Simulation summary

Q: What does rev-vdW-DF2 give for SiH3Br on Mo(110) (remark: some starts fell apart, so it may be short-lived)?
A: The shortest adsorbate-to-substrate Si–Mo bond distance is 2.50 angstrom, the shortest adsorbate-to-substrate H–Mo bond distance is 1.82 angstrom, the longest silicon-hydrogen bond length in the adsorbate is 1.76 angstrom and the adsorbate Si–Br bond length is 2.24 angstrom.